* the gas-phase protolysis ScClF2 + HF → ScF3 + HCl: collision-limit rate theory on ωB97M-V//ωB97X-D3(BJ) (remark: this method missed its lab check on rates; no saddle was found, and the real rate may be far lower) log10 of an upper bound on the reaction probability per collision (400 °C, high-pressure limit) -0.1
* clean Si(001)-(2×1), reaction H2S(g) → SH* + H* (dissociative adsorption) at facing atoms of two dimer rows (bare Si and bare Si), 2.36 nm² cell: RPBE//r²SCAN+rVV10 (remark: not checked against measurements; a state with two lone dangling bonds may have a lower, spin-polarized form) reaction energy (from the separated reactants to the product) -1.65 eV
* monoclinic HfO2 (P21/c), Sn on Hf's site next to Sr on Hf's site, charge -2: r²SCAN Bader charge of O (one atom 3.1 Å from the defect's centre) -1.34 e, Bader charge of O (one atom 3.2 Å from the defect's centre, the lower in value of 2 sorts there) -1.35 e, Bader charge of O (mean over 2 atoms 3.2 Å from the defect's centre, the higher in value of 2 sorts there) -1.29 e, Bader charge of O (one atom 3.3 Å from the defect's centre) -1.32 e, Bader charge of O (one atom 3.5 Å from the defect's centre) -1.34 e, Bader charge of O (mean over 2 atoms 4.0 Å from the defect's centre) -1.35 e
* amorphous multicomponent oxide with In, Ga and Zn cations in a mole ratio of 4:2:3, In atom (bonded to 6 O; 2.85 Å from the defect) at interstitial H (charge +1; as a hydroxyl; nearest metals In at 2.6 Å, In at 2.7 Å, In at 2.8 Å, In at 2.9 Å and Ga at 3.1 Å): HSE06 on r²SCAN geometries (remark: such values missed their lab check, which had only other elements; a learned potential made the glass) quadrupole coupling C_Q of ¹¹⁵In 147 MHz
* alpha-Al2O3 (R-3c), C on O's site next to a vacancy of O, net spin 1 μB at charge -1 and 0 μB at charge -2, in a metastable form at charge -2: HISS mass-weighted displacement ΔQ between the charge states (-1/-2) 2.20 amu^½ Å, largest displacement of an atom between the charge states (-1/-2) 0.30 Å
* Ta at the bcc Mo Σ3(110) twist grain boundary, substituting on the most compressed Mo site, one solute atom per 0.84 nm²: r²SCAN (remark: this method missed its lab check) segregation energy from a substitutional site in bulk Mo (negative if bound) 0.06 eV
* HfO<sub>2</sub>/SiO<sub>2</sub>/Si(110), Hf atom (bonded to 6 O at 1.94 to 2.70 Å; 2.3 Å from the defect's centre; 1.4 Å into the amorphous HfO2 from the SiO2/HfO2 interface nearest the channel's upper face) at an O vacancy (charge +2; 0.6 Å into the amorphous SiO2 from the SiO2/HfO2 interface nearest the channel's upper face) in a stack: HSE06 ΔSCF (remark: atoms' shifts narrowly missed their lab check; one small model of the interface; includes a wider rearrangement of the stack; a final state kept from drawing electrons into an empty level; the frozen core made Hf's shifts 21% too large in test molecules) core-level Hf 4f binding-energy shift (relative to the mean line inside the amorphous HfO2 without the defect) 1.09 eV
* monoclinic gallium oxide, (In<sub>Ga</sub>–O<sub>i</sub>) defect complex, in its lowest form at each charge: HSE06 (remark: the pair may not be bound; the supercell may bias an open shell's anisotropy; not checked against measurements) transition level above the valence band top at a hydrostatic volume change of -1.5% (+1/0) 1.453 eV, transition level above the valence band top at a hydrostatic volume change of +1.5% (+1/0) 1.487 eV, transition level above the valence band top at -2% biaxial strain in the (001) plane (+1/0) 1.399 eV, transition level above the valence band top at +2% biaxial strain in the (001) plane (+1/0) 1.426 eV, transition level above the valence band top at -1% strain under uniaxial stress along [100] (+1/0) 1.452 eV, transition level above the valence band top at +1% strain under uniaxial stress along [100] (+1/0) 1.486 eV
* amorphous In-Ga-Zn oxide (In:Ga:Zn = 5:1:6), O atom (bonded to 2 In and 2 Zn; 2.86 Å from the defect) at an O vacancy holding two H (charge +2; as one H on metal and a hydroxyl; the missing O was bonded to 4 Zn; nearest metals Zn at 1.9 Å, Zn at 1.9 Å, Zn at 2.0 Å, Zn at 2.0 Å and Ga at 3.6 Å): HSE06 on r²SCAN geometries (remark: such values missed their lab check; a learned potential made the glass; the sign means little, as η is near 1) quadrupole coupling C_Q of ¹⁷O -4.39 MHz
* a-In-Zn-O (cation ratio In:Zn = 2:1), O atom (bonded to 2 In and 2 Zn; 2.52 Å from the defect) at interstitial H (charge -1; as H on metal; nearest metals In at 1.8 Å, In at 2.1 Å, In at 2.4 Å, Zn at 3.0 Å and Zn at 3.1 Å): LAK on r²SCAN geometries (remark: such values missed their lab check; a learned potential made the glass; usually not the lowest form at this charge) quadrupole coupling C_Q of ¹⁷O 3.37 MHz
* beta-silicon nitride, Se<sub>N</sub>, charge -2, spin 1/2, on the N site with 3 Si at a mean 1.74 Å, about C1 symmetry, nucleus: Se with 3 Si at 2.33 to 2.75 Å, part of the defect, 2.33 Å from the atom with the most spin: PBEsol on HSE06 geometries (remark: this charge is never the stable one) net spin on the atom (in its Voronoi cell) 0.133 electrons
* low-density amorphous structure of InGaZnO<sub>4</sub> at 5.53 grams per cubic centimetre, In atom (neighbours O at 2.09, 2.15, 2.18, 2.20, 2.25 and 2.26 Å; nearest metal Ga at 2.79 Å; 4.91 Å from the defect) at an O vacancy with one H 2.4 Å away (charge 0; as H on metal; the missing O was bonded to 2 In and 1 Zn; the metals nearest to the vacant site are In at 1.9 Å, In at 2.3 Å, Zn at 2.4 Å, In at 3.2 Å and Zn at 3.3 Å): HSE06 on r²SCAN geometries (remark: not checked against measurements; a learned potential made the glass; this method's Ga and In couplings were 30 to 70% too small in two measured radicals; the isotropic part lacks core polarization; this form is never the stable one in HSE06) isotropic ¹¹⁵In hyperfine coupling 70.2 MHz, principal ¹¹⁵In hyperfine value (smallest in size) 69.1 MHz, principal ¹¹⁵In hyperfine value (middle in size) 69.7 MHz, principal ¹¹⁵In hyperfine value (largest in size) 71.7 MHz